First-principles data

(100) Sc3ZrN3 surface (#217)
functional: DFT-r2SCAN
work function Φ: 3.0 eV

(10-11) Fe3AlGe surface (#166)
functional: DFT-r2SCAN
work function Φ: 4.5 eV

(211) ScNbRu2 surface (#225)
functional: r²SCAN+rVV10
work function Φ: 3.6 eV

(011) NiIr2 surface (#71), non-spin-polarized
functional: DFT-r2SCAN
work function Φ: 5.0 eV

(12-2) TaPt3 surface (#11)
functional: DFT-r2SCAN
work function Φ: 5.1 eV

LaAl2Ge2 (P-3m1), (10-11) surface
functional: r²SCAN+rVV10
work function Φ: 3.4 eV

(100) LaCo8Si5 surface (#140)
functional: DFT-r2SCAN
work function Φ: 3.7 eV

(11-20) Hf3Rh4 surface (#148)
functional: DFT-r2SCAN
work function Φ: 4.0 eV

nickeline (NiAs) (#194), (10-12) slab, non-spin-polarized
functional: DFT-PBEsol
work function Φ: 5.0 eV

(111) NaCl-type InTe surface
functional: r²SCAN+rVV10
work function Φ: 4.1 eV

(103) ZrPd2 surface (#139)
functional: DFT-r2SCAN
work function Φ: 4.0 eV

(20-1) CaAgZn surface (#12)
functional: r²SCAN+rVV10
work function Φ: 3.0 eV

(013) ZrFeCo surface (#74)
functional: DFT-r2SCAN
work function Φ: 4.0 eV

HfMoO4 (Cmmm), (100) surface
functional: r²SCAN+rVV10
work function Φ: 5.2 eV

(015) PrGeSi surface (#74)
functional: DFT-r2SCAN
work function Φ: 3.7 eV

(331) Sc2RuAg surface (#225)
functional: r²SCAN+rVV10
work function Φ: 3.7 eV

(114) TaNi5Zn2 surface (#139), non-spin-polarized
functional: DFT-r2SCAN
work function Φ: 4.9 eV

(111) PtSi2 surface (#225)
functional: DFT-r2SCAN
work function Φ: 4.5 eV

(131) GdPd5 surface (#65)
functional: DFT-r2SCAN
work function Φ: 4.3 eV

(112) Pd5GaAs surface (#123)
functional: DFT-r2SCAN
work function Φ: 4.8 eV

(111) NbP2 surface (#12)
functional: DFT-r2SCAN
work function Φ: 4.7 eV

(010) ScZr2N3 surface (#71)
functional: r²SCAN+rVV10
work function Φ: 2.0 eV

Sc8Ni2Ru (C2/m), (51-1) surface, no spin
functional: DFT-r2SCAN
work function Φ: 3.7 eV

(231) NbNi4 surface (#87), non-spin-polarized
functional: DFT-r2SCAN
work function Φ: 4.7 eV